Computed values

Zn<sub>3</sub>GaN<sub>3</sub> (zinc gallium nitride) (#29)
functional: r2SCAN meta-GGA
total magnetic moment per atom: 0.0 μB/atom

ferrous tantalate (#136)
functional: r2SCAN+U+rVV10
maximum magnetic moment on an individual atom: 3.48 Bohr magnetons
saturation magnetization: 0.00 T
E(lowest non-FM order) − E(FM): -3 meV per magnetic atom
observed: ordered moment 4.08 μB (for Fe)

Sr<sub>2</sub>ZnSiS<sub>5</sub> (#4)
functional: r2SCAN meta-GGA
formation enthalpy: -1.6 eV/atom

CdZnGe2As4 (I-42m), (211) surface
functional: r2SCAN+rVV10
E<sub>surf</sub>: 0.7 J/m^2

V<sub>8</sub>Si<sub>3</sub>O<sub>16</sub> (#115)
functional: HSE06 hybrid DFT
average altermagnetic splitting ⟨ΔE⟩ from HSE06: 0.080 eV

Fe8Ge2Si9 (P4/mmm), double counting: fixed, bands: r2scan, kelvin: 600
functional: r2SCAN+DMFT at 600 K with a fixed double counting, paramagnetic
paramagnetic DMFT band gap: 0.0 eV
DFT+DMFT mass enhancement factor: 1.12

Ca<sub>2</sub>CuIn intermetallic (#62)
functional: r2SCAN meta-GGA
ρ<sub>calc</sub>: 3.90 g cm⁻³
signed distance to the hull of all other phases (positive above): 46 meV/atom
energy of cohesion: 2.94 eV/atom
electronic DOS g(E<sub>F</sub>): 0.77 per eV per atom

WFeSi<sub>2</sub> (tungsten iron silicide) (#187)
functional: r2SCAN meta-GGA
volume: 13 Å³ per atom

Mn<sub>6</sub>Si<sub>2</sub>B (#189)
functional: r2SCAN meta-GGA
ρ<sub>calc</sub>: 6.12 g cm⁻³
signed distance to the hull of all other phases (positive above): 38 meV/atom
energy of cohesion: 4.19 eV/atom
electronic DOS g(E<sub>F</sub>): 0.44 per eV per atom

NaCdP (sodium cadmium phosphide) (#129)
functional: r2SCAN meta-GGA
energy difference (half-Heusler minus reference structure): -4 meV/atom

Be<sub>2</sub>SiON<sub>2</sub> (#36)
functional: r2SCAN meta-GGA
volume: 8 Å³ per atom

Ti5Co2ZnC5 (P4/mmm)
functional: DFT (PBEsol)
compression modulus: 227 GPa